{"compound": "Co2CuO4Pt", "space_group": "P2/m, monoclinic", "system": "superlattice with 1/1 periodicity", "method": "r2SCAN", "mean separation ⟨d⟩ between platinum and its 2 closest neighbors [angstrom]": 1.976, "mean separation ⟨d⟩ between copper and its 2 closest neighbors [angstrom]": 1.918}